DFT results

| crystal | case | theory | remark | ΔBE(O 1s) relative to the O mean in the defect-free film [eV] |
|---|---|---|---|---|
| amorphous InGaZnO4 (a-InGaZnO4) | O atom (neighbours Ga at 1.85 Å (which has 4 O), Ga at 1.96 Å (5 O), In at 2.16 Å (5 O)), pristine structure from quench run 1 | HSE06 ΔSCF on r2SCAN geometries | not checked against measurements; a learned potential made the glass | 0.53 |